Computed values

PbBi2O4 in I4/mmm was studied in r2SCAN+rVV10, where its electric field gradient Vzz at the Bi site equals -28.08 10²¹ V/m², its field-gradient asymmetry (Vxx − Vyy)/Vzz at the Bi nucleus equals 0.00 and its ²⁰⁹Bi quadrupole coupling constant equals 286.48 MHz.